Q: What does r2SCAN+rVV10 give for the (201) Nb₃Si₅As surface [C2, no. 5]?
A: The surface energy σ is 1.97 J/m^2.

Q: What does HSE06 give for LiCuMgSnS₄ [I4̄, no. 82]?
A: The calculated smallest direct gap is 2.48 eV, the volumetric mass density is 3.29 g/cc and the signed distance to the hull of all other phases (positive above) is 2 meV/atom.

Task: estimate the HSEsol result for BaPbTi₂O₆ [I4mm, no. 107].
Answer: ΔH_f -2.89 eV/atom

Task: estimate the r2SCAN+rVV10 result for SrMo₃S₄ [P1̄, no. 2].
Answer: volumetric mass density 5.19 g/cc and cohesive energy 5.18 eV/atom

Task: estimate the r2SCAN result for the (010) beta-bismuth tantalate surface.
Answer: valence band maximum below the vacuum level 5.79 eV

Task: estimate the r2SCAN+rVV10 result for the (013) RhPt₂ surface [Immm, no. 71].
Answer: surface energy σ 2.22 J/m^2

Q: What does r2SCAN give for NiCr₃Ru₄(BO₃)₈ [P1̄, no. 2]?
A: The bulk modulus is 214 GPa.

Task: estimate the r2SCAN+rVV10 result for the (101) Pb₃SnTe₄ surface [Pmm2, no. 25].
Answer: surface energy σ 0.35 J/m^2

Task: estimate the HSE06 result for MgMo3S4 [P1].
Answer: calculated electronic band gap 1.92 eV

Task: estimate the r2SCAN result for Ag₅Ga₆O₁₂ [Pmmn, no. 59].
Answer: bulk modulus 139 GPa

Q: What does r2SCAN give for Y24UMo3O48 [R-3]?
A: The bulk modulus is 153 GPa.

Q: What does r2SCAN give for the (110) Ag₂₄BiO₄(PO₄)₇ surface [I23, no. 197]?
A: The surface energy σ is 0.48 J/m^2.

Task: estimate the HSE06 result for LiReO4 [C2/m].
Answer: calculated smallest direct gap 5.49 eV

Q: What does r2SCAN+U+rVV10 give for copper nitrate [Cmc2₁, no. 36]?
A: The volumetric mass density is 2.68 g/cc and the signed distance to the hull of all other phases (positive above) is 6 meV/atom.

Q: What does r2SCAN give for the (001) Ag₂Nb₃Se₆ surface [Pbcn, no. 60]?
A: The surface energy σ is 0.50 J/m^2.

Q: What does r2SCAN give for Y₃Cu₅ [Cmcm, no. 63]?
A: The atomic volume is 19.1 Å3/atom.